formula & symmetry & case & functional & migration barrier for Pt by vacancies along the easiest path, by a learned potential [eV] \\
\hline
PtTlY$_2$ & P4/mmm, tetragonal & ion: Pt, by: vacancy, directions: 1 & a learned potential (on structures that it relaxed and DFT didn't) & 1.05 \\